Computed values

Q: What does PBEsol+D3 give for the point defect Br_Se in trigonal Mg2HgS2Se (#156) (1 of 4 replaced) (remark: doubtful: it includes the strain energy of another functional's geometry)?
A: The substitution energy is 0.36 eV.

Q: What does PET-OMat-S+D3(BJ) (machine-learned potential) give for the point defect S_Te in wurtzite MgTe (#186) (1 of 18 replaced)?
A: The substitution energy is -1.17 eV.

Q: What does DFT (r2SCAN) give for the point defect Ta_Th in tetragonal ThGeO4 (#141) (1 of 6 replaced)?
A: The substitution energy is 6.33 eV.

Q: What does DFT (PBE) give for the point defect Sb_Pb in hexagonal SiPb (#186) (1 of 18 replaced)?
A: The substitution energy is -0.08 eV.

Q: What does DFT (PBEsol) give for the point defect Br_S in cubic ZnS (1 of 16 replaced) (remark: doubtful)?
A: The substitution energy is 2.00 eV.

Task: estimate the PBE+D3(BJ) result for the point defect Sb_Sn (site 2 of 2) in orthorhombic Sn2GeSiO8 (#35) (1 of 4 replaced) (remark: doubtful: it includes the strain energy of another functional's geometry).
Answer: substitution energy 1.94 eV

Q: What does DFT (PBEsol) give for the point defect I_S in trigonal CdZnSSe (#156) (1 of 9 replaced)?
A: The substitution energy is 1.11 eV.

Q: What does rSCAN give for the point defect Hg_In (site 3 of 3) in rhombohedral ordered In1.5Al0.5O3 (#146) (1 of 12 replaced) (remark: doubtful: it includes the strain energy of another functional's geometry)?
A: The substitution energy is 5.15 eV.